Computed values

| Formula | Symmetry | Case | Method | Result | experimental value |
|---|---|---|---|---|---|
| LaAc2Bi3Te2 (lanthanum actinium bismuth telluride) | I4/mmm | - | DFT (PBEsol) | ρ(300 K) for 8 nm × 8 nm wire 54.6 uOhm cm | - |
| Pd3Ge (palladium germanide) | Pbam | - | a learned potential, on a structure that the potential relaxed and DFT didn't | volume after relaxation with a machine-learning interatomic potential instead of DFT 15.05 Å3/atom; energy of formation ΔE_f from a machine-learned interatomic potential at the geometry optimized with that potential rather than DFT -0.340 eV/atom; MLP-predicted formation energy with respect to competing phases for a structure relaxed by the MLP only, without DFT 160 meV/atom | - |
| MgIrH2 (magnesium iridium hydride) | P4/mmm | - | r2SCAN meta-GGA | ρ_calc 9.71 g/cm^3; cohesive energy per atom 3.66 eV/atom; electronic DOS g(E_F) 0.14 per eV per atom | - |
| Bi2SnSe4 (bismuth tin selenide) | R-3m | - | r²SCAN+rVV10 | net magnetization 0.0 μB/atom | - |
| Ho3ScAs4 (holmium scandium arsenide) | Pm-3m | element: Sc | PBEsol, harmonic | lowest Γ-point optical phonon frequency (PBEsol, negative if imaginary) 75 1/cm; PBEsol maximum zone-center phonon frequency without the nonanalytic term 200 1/cm; min ω_ph(q) over cell-doubling q (PBEsol, < 0 if imaginary) 52 1/cm; PBEsol frequency of the most unstable phonon mode (negative, or 0 if no mode is unstable) 0 1/cm; PBEsol highest phonon frequency ω_max 212 1/cm; average phonon frequency (PBEsol) 146 1/cm | - |
| BaSnH | P21/m | gap: G0W0, wavelength: 1064, thickness: 500 | r²SCAN with independent particles and G0W0's gap, at long wavelengths | static refractive index in the independent-particle approximation 3.48; independent-particle birefringence Δn in the long-wavelength limit 0.734 | - |
| GeSiH | P-3m1 | - | r²SCAN+rVV10 | ρ_calc 3.22 g/cm^3; cohesive energy per atom 3.69 eV/atom | - |
| Ca3N2 (calcium nitride) | Pbcn | - | GW (G0W0@r²SCAN) | theoretical band gap 2.4 eV | Ca3N2 (α, anti-bixbyite, Ia-3): band gap 1.55 eV |
| CsCl-type YAu | - | - | r2SCAN meta-GGA | width of the photon-energy interval showing hyperbolic behaviour 0.00 eV; CIE 1976 a,b chroma 13; L* colour parameter 69; colour coordinate a* 5; CIELAB b* 11; minimum plasma frequency over polarization directions 5.55 eV | - |
| ZnAs2O3Cl2 | Pnma | - | HSE06 hybrid DFT | theoretical band gap 5.4 eV | - |
| Ca2SnGeTe4 | Cm | - | r2SCAN meta-GGA | formation energy from the elements -1.0 eV/atom | - |
| 3R-CuGaO2 | - | - | HSE06 hybrid DFT | ε(0) 9 | - |
| intermetallic Zr8MoTc | P4/m | - | PBEsol, at 300 K with vibrations | PBEsol volume at 300 K including vibrational effects 20.51 Å3/atom | - |
| BaPdHfS3 (barium palladium hafnium sulfide) | Ama2 | - | r2SCAN meta-GGA | theoretical band gap 1.2 eV | - |
| Nb2Te (niobium telluride) | P4/mmm | - | DFT-LDA | theoretical band gap 0.0 eV | - |
| Ge2Sb2Se5 | P-3m1 | - | optB86b-vdW | net magnetization 0.0 μB/atom | - |